{"compound": "a free-standing (112) film of 8 cation layers cut from tetragonal (P42/nmc) HfO2", "system": "indexed on a 3.6 × 3.6 × 5.2 Å cell, with 1 HF taken up on each face per 36 Å² cell", "method": "HSE06 on r²SCAN+rVV10 geometries", "remark": "not checked against measurements; it may have no barrier to the lower form; sensitive to the arrangement of H; only metastable; the k-mesh can miss a band edge", "mean electron affinity χ of the two faces, referenced to the bulk conduction band minimum [eV]": 3.30}
{"compound": "t-Hf₀.₅Zr₀.₅O₂ (110) slab in vacuum (P42/nmc, 8 cation layers)", "system": "indexed using lattice parameters 3.6, 3.6 and 5.2 Å, Hf planes alternating with Zr planes, 2 exchange(s) of type O → 2 F per 26 Å² on each of the two surfaces", "method": "one-shot HSE06 on r²SCAN+rVV10 orbitals and geometries", "remark": "not checked against measurements; it may have no barrier to the lower form; only metastable; the k-mesh can miss a band edge", "electron affinity (EA) from the bulk conduction band minimum, higher-vacuum-level face [eV]": 2.94, "bulk-based EA of the surface with the lower E_vac [eV]": 2.87}
{"compound": "substrate-free ZrO₂ film 5 cation layers thick, cut parallel to the (011) plane of the antipolar Pbca crystal", "system": "indices based on a 10.1 × 5.3 × 5.1 Å unit cell, bare surfaces", "method": "one-shot HSE06 on r²SCAN+rVV10 orbitals and geometries", "remark": "not checked against measurements; the k-mesh can miss a band edge", "mean electron affinity χ of the two faces, referenced to the bulk conduction band minimum [eV]": 2.00}